At the LAK on r2SCAN geometries level, an O atom (bonded to 2 Ga and 1 Zn at 1.83 to 1.91 Å) in amorphous Ga-Zn-O with Ga:Zn = 2:1 (pristine structure from quench run 8) (remark: such values missed their lab check; a learned potential made the glass) shows a ¹⁷O C_Q of 4.98 MHz.